Calculations on Ge-site B impurity at the 30-degree Shockley partial dislocation in Ge (space group Fd-3m, no. 227) (Burgers vector 1/6⟨112⟩, line along ⟨110⟩, glide plane (111), core structure: glide set, with its core atoms paired along the line, one defect per 16.1 Å of line) with DFT-r2SCAN yield a dNN(B) at the dislocation core, q = -1 of 2.09 angstrom, a q_Löwdin(B) at the dislocation core, defect charge q = -1 of -0.60 e, a separation between the most favourable binding site and the centre of the dislocation core in charge state -1 of 4.3 angstrom and a percentage excess in Voronoi volume, in the pristine core, at its preferred site in charge state -1 of -4.8 %.
With DFT-PBEsol, we obtain for interstitial B at the dislocation whose line lies at 60° to its 1/2⟨110⟩ Burgers vector in Rh (space group Fm-3m, no. 225) (1/2⟨110⟩(111) slip system, dislocation line along ⟨110⟩, one defect every 8.0 Å along the dislocation) a shortest bond length of B at the dislocation core of 2.02 angstrom, a net charge of B at the dislocation core from Löwdin population analysis of -0.69 e, a core-centre distance of the minimum-energy site of 4.9 angstrom and an excess Voronoi volume of its most stable site in the clean dislocation core of 5.6 %.
With DFT-r2SCAN, we obtain for B interstitial at the 30° Shockley partial dislocation in Si (space group Fd-3m, no. 227) (Burgers vector 1/6⟨112⟩, line along ⟨110⟩, glide plane (111), core structure: glide set, with its core atoms paired along the line, one defect per 15.4 Å of line) a dNN(B), bulk, q = +1 of 2.02 angstrom and a q_Löwdin(B), bulk, defect charge +1 of -0.68 e.
Calculations on B substituting for Ga at a mixed (a+c) threading dislocation in GaN (space group P63mc, no. 186) (Burgers vector b = 1/3⟨11-23⟩, ξ ∥ [0001], glide plane (1-100), most stable core structure found, defect spacing of 10.4 Å along the dislocation line) with DFT-r2SCAN yield a dNN(B), bulk, q = 0 of 1.66 angstrom, a q_Löwdin(B), bulk, defect charge 0 of 0.41 e and a bulk defect relaxation volume (q = 0) of -13.2 Å^3.